First-principles data

| compound | functional | remark | result |
|---|---|---|---|
| amorphous Sr2Ta2O7/4H-SiC gate stack | r2SCAN with hybrid band edges | a learned potential made the glass; this method failed a lab check: barrier for electrons | CBO (Sr2Ta2O7 relative to 4H-SiC) 0.415 eV |
| Sc5Si3(0001) [P63/mcm]/La2O3(0001) [P-3m1] interface | r2SCAN+rVV10 with HSE06 band edges | this method failed a lab check: a barrier's change between two metals on one substrate | electron injection barrier 1.71 eV; hole injection barrier 3.56 eV |
| Ir(001) on KBr(110) (rock salt type) | r2SCAN+rVV10 with HSE06 band edges | - | electron injection barrier 2.19 eV |
| PrCd(100) [Pm-3m]/Ar(100) [Fm-3m] interface | r2SCAN+rVV10 with HSE06 band edges | this method failed a lab check: a barrier's change between two metals on one substrate; 4f levels left out | electron injection barrier 2.01 eV; hole injection barrier 8.40 eV |